First-principles data

an O vacancy holding one H in amorphous In-Ga-Mg oxide (In:Ga:Mg = 1:1:1) (12 sampled sites that can trap electrons, Fermi level at the conduction band minimum) was studied in HSE06 (relaxed in HSE06) (remark: a learned potential made the glass; not checked against measurements), where its percentage of sites with q = +1 as the lowest-energy charge state equals 83 % and its percentage of sites with q = -1 as the lowest-energy charge state equals 17 %.